Computed values

We ran LAK on r2SCAN geometries on a Ga atom (with a share of the trapped electrons; neighbours O at 1.95, 1.97 and 2.03 Å; nearest metal Zn at 2.41 Å; 1.56 Å from the defect) at an O vacancy (charge 0; the missing O was bonded to 2 Ga and 1 Zn; nearest metals Zn at 1.3 Å, Ga at 1.6 Å, Ga at 2.8 Å, Ga at 3.2 Å and Ga at 3.5 Å) in amorphous oxide of Ga and Zn in the atomic ratio 2:1 (remark: such values missed their lab check; a learned potential made the glass; includes a lasting rearrangement of the glass) and found that its quadrupole coupling C_Q of ⁷¹Ga is -32.6 MHz and its field-gradient asymmetry η is 0.17.
We ran LAK on r2SCAN geometries on a Ga atom (bonded to 4 O; 3.73 Å from the defect) at an O vacancy holding two H (charge +2; as one H on metal and a hydroxyl; the missing O was bonded to 1 In and 2 Ga; nearest metals Ga at 1.8 Å, Ga at 1.9 Å, In at 2.5 Å, Ga at 3.2 Å and Ga at 3.6 Å) in amorphous In-Ga oxide (In:Ga = 1:5) (remark: such values missed their lab check; a learned potential made the glass) and found that its quadrupole coupling C_Q of ⁷¹Ga is 25.0 MHz.